{"formula": "InGaZnO4 in the amorphous state", "case": "Ga atom (bonded to 4 O; to 5 O without the defect; 2.06 Å from the defect) at an O vacancy (charge +2; the missing O was bonded to 1 In, 1 Ga and 2 Zn; nearest metals Zn at 1.9 Å, Ga at 2.1 Å, Zn at 2.5 Å, In at 3.0 Å and Ga at 3.1 Å)", "xc": "r²SCAN", "remark": "such values missed their lab check; a learned potential made the glass", "gallium-71 quadrupolar coupling C_Q [MHz]": 32.1, "asymmetry parameter of the nuclear quadrupole interaction": 0.61}